compound & space group & system & theory & VBM depth below vacuum [eV] \\
\hline
MoYN$_3$ & C2/c & (001) face, N-terminated, with 2 N beneath, from the bulk band edges & r2SCAN & 6.84 \\
Cu$_4$P$_3$Se$_4$ & P$\bar{1}$ & (100) face, Cu-terminated, with P beneath, from the bulk band edges & r2SCAN & 5.36 \\
Y$_3$RbF$_{10}$ & Fm$\bar{3}$m & (111) face, terminated by 3 F, with 3 F and RbY$_3$ beneath, from the bulk band edges & HSE06 & 9.90 \\
FeCaGe$_2$O$_6$ & C2/c & (010) face, terminated by 2 O, with Ca beneath, from the bulk band edges & HSE06 & 5.24 \\
Ag$_2$SiTe$_3$ & P2$_1$/c & (001) face, Ag-terminated, with Te beneath, from the bulk band edges & HSE06 & 5.14 \\
CrCaSrF$_7$ & Pnma & (001) face, Ca-terminated, with 2 F beneath, from the bulk band edges & HSE06 & 6.44 \\
AlZn$_2$AgTe$_4$ & I$\bar{4}$2m & (110) face, AgAlTe$_2$-terminated, with Te beneath, from the bulk band edges & HSE06 & 5.59 \\
Ba$_2$Nb$_6$O$_{21}$Te$_2$ & C2/m & (20$\bar{1}$) face, terminated by half a plane of O, with 3 O beneath, from the bulk band edges & r2SCAN & 7.24 \\
post-titanite CaGe$_2$O$_5$ & - & (201) face, O-terminated, with O and CaGe$_2$O$_2$ beneath, from the bulk band edges & HSE06 & 7.80 \\
MoCrF$_6$ & R$\bar{3}$ & (01$\bar{1}$2) face, F-terminated, with 2 F beneath, from the bulk band edges & r2SCAN+U & 8.57 \\
Sn$_2$Tl$_2$S$_3$ & C2/c & (100) face, S-terminated, with TlSn beneath, from the bulk band edges & r2SCAN+rVV10 & 4.71 \\
Ni$_5$Ba$_6$O$_{15}$ & R32 & (11$\bar{2}$0) face, terminated by 3 Ba, with 3 O beneath, from the bulk band edges & HSE06 & 4.27 \\